At the PET-OMat-S (machine-learned potential) level, trigonal Ni5Co4Ru (P3m1) shows a lowest optical phonon frequency at Γ (imaginary shown as negative) of 43.07 cm-1.
According to HSE06, cubic NiMo7 (Im-3m) has a lowest optical phonon frequency at Γ (imaginary shown as negative) of 54.46 cm-1.
According to PET-OMAD-S (machine-learned potential), monoclinic BiCu3Se4 (C2/m) has a lowest optical phonon frequency at Γ (imaginary shown as negative) of -39.39 cm-1.
According to PBEsol, trigonal FeBaSeO6 (P312) has a lowest optical phonon frequency at Γ (imaginary shown as negative) of 92.79 cm-1.
According to MACE-MPA-0 (machine-learned potential), rhombohedral Al6Si5 (R-3c) has a lowest optical phonon frequency at Γ (imaginary shown as negative) of 65.35 cm-1.
According to r²SCAN, tetragonal Ir2UGe2 (I4/mmm) (remark: not the ground state; doubtful) has a lowest optical phonon frequency at Γ (imaginary shown as negative) of 41.36 cm-1.
According to PET-MAD-S 1.6 (machine-learned potential), monoclinic Bi2NaS3F (P2_1/m) has a lowest optical phonon frequency at Γ (imaginary shown as negative) of 13.32 cm-1.
At the PET-MAD-S 1.6 (machine-learned potential) level, rhombohedral Sn7C6Si (R3m) shows a lowest optical phonon frequency at Γ (imaginary shown as negative) of -260.2 cm-1.
At the r2SCAN+D3(BJ) level, monoclinic C8H18N2O4 (C2/m) (under an applied pressure of 1 GPa) shows a lowest optical phonon frequency at Γ (imaginary shown as negative) of -82.33 cm-1.
According to LDA, cubic TiSnH6 (Fm-3m) has a lowest optical phonon frequency at Γ (imaginary shown as negative) of -358.5 cm-1.
According to PBEsol, orthorhombic AlCr2VB4 (Pmmm) has a lowest optical phonon frequency at Γ (imaginary shown as negative) of 222.5 cm-1.
According to PBEsol, Li2HCl (R-3m) (+3% biaxial strain in the (0001) plane) has a lowest optical phonon frequency at Γ (imaginary shown as negative) of 206.9 cm-1.
According to PET-OMat-S+D3(BJ) (machine-learned potential), monoclinic Bi4Sb2S9 (Cm) has a lowest optical phonon frequency at Γ (imaginary shown as negative) of 44.00 cm-1.
According to rVV10, C23H12F3NO6Se4 (P-1) has a lowest optical phonon frequency at Γ (imaginary shown as negative) of 24.11 cm-1.
According to GAM, tetragonal ZnCd2MgS4 (P-42m) has a lowest optical phonon frequency at Γ (imaginary shown as negative) of 54.39 cm-1, an average high-frequency dielectric constant of 4.920 and a direction-averaged n(0) of 2.218.
According to PBEsol, SbPS2Se2 (P1) has a lowest optical phonon frequency at Γ (imaginary shown as negative) of 43.06 cm-1.
According to PBEsol, cubic FeBa2H6 (Fm-3m) has a lowest optical phonon frequency at Γ (imaginary shown as negative) of 101.6 cm-1, a strong-absorption onset (α = 10 μm⁻¹) of 2.965 eV, a reflectance at 589 nm of 17.99 %, a RI at 589 nm of 2.466, a k at 589 nm of 0.124 and a RI at 193 nm of 2.525.
According to PET-OMAD-S (machine-learned potential), tetragonal ZnSnSe2 (P4/mmm) has a lowest optical phonon frequency at Γ (imaginary shown as negative) of -53.26 cm-1.
At the MACE-MPA-0 (machine-learned potential) level, Ti4CoPt (P4/mmm) shows a lowest optical phonon frequency at Γ (imaginary shown as negative) of 93.60 cm-1.
According to optB88-vdW, LiH (P63/mmc) has a lowest optical phonon frequency at Γ (imaginary shown as negative) of 347.0 cm-1.
At the PET-MAD-S 1.6 (machine-learned potential) level, hexagonal In2AuIrLi4 (P-6m2) shows a lowest optical phonon frequency at Γ (imaginary shown as negative) of 29.29 cm-1.
According to HSE06, tetragonal CuMgP (P4/nmm) has a lowest optical phonon frequency at Γ (imaginary shown as negative) of 119.5 cm-1.
According to PET-OMat-S (machine-learned potential), orthorhombic NiPtLa2 (Pmc2_1) has a lowest optical phonon frequency at Γ (imaginary shown as negative) of 47.00 cm-1.
At the PBEsol level, Sc2TiGe (Cmcm) (remark: doubtful: it relaxed to a cell whose proportions differ from the given one's by over 8%) shows a lowest optical phonon frequency at Γ (imaginary shown as negative) of 72.61 cm-1.
According to HSE03, HfAgGe2 (P4/nmm) has a lowest optical phonon frequency at Γ (imaginary shown as negative) of 71.58 cm-1.
At the HSE06+D3(BJ) level, triclinic C2Cl16Si6 (P-1) (under an applied pressure of 4.5 GPa) shows a lowest optical phonon frequency at Γ (imaginary shown as negative) of 40.95 cm-1.
At the r²SCAN level, CrRuPd6 (P4/mmm) (remark: doubtful) shows a lowest optical phonon frequency at Γ (imaginary shown as negative) of 65.59 cm-1.
At the PBEsol level, cubic USi3 (Pm-3m) shows a lowest optical phonon frequency at Γ (imaginary shown as negative) of 188.2 cm-1.
At the PET-MAD-S 1.6+D3(BJ) (machine-learned potential) level, monoclinic C6H9N3Te2 (P2_1) shows a lowest optical phonon frequency at Γ (imaginary shown as negative) of 35.04 cm-1.
According to PET-OMat-S (machine-learned potential), monoclinic PdPt2CoSi4 (Pm) has a lowest optical phonon frequency at Γ (imaginary shown as negative) of 58.66 cm-1.
According to PET-MAD-S 1.6 (machine-learned potential), rhombohedral ZnCa4Te5 (R-3m) has a lowest optical phonon frequency at Γ (imaginary shown as negative) of 16.80 cm-1.
According to HSE06, cubic PdNb3 (Pm-3n) has a lowest optical phonon frequency at Γ (imaginary shown as negative) of 61.84 cm-1.